Computed values

Q: What does r2SCAN on r2SCAN+rVV10 geometries give for a surface Ru atom (bonded to 9 Ru, and to O of the adsorbate; 1.2 Å below the adsorbate-free surface's top heavy atom; one of 2 alike) beside reacted MoO2Cl2 (split into ClMoO2 (on O and Ru) and Cl (on Ru)) on Ru(0001), with a quarter layer of O in hcp hollows (2×2) (coverage 0.99 per nm²) (remark: other products may be lower)?
A: The ground-state q_Bader(Ru) is 0.14 e and the net Bader charge of the core-ionized ruthenium atom, core-hole charge included is -0.16 e.